Computed values

When Ag4 In4 Se7 Te1 (space group P1) is calculated with HSE12s (remark: doubtful: it includes the strain energy of another functional's geometry), the mixing enthalpy with respect to P21 AgInTe$_{2}$ and P21 AgInSe$_{2}$ is 2.062 meV/atom.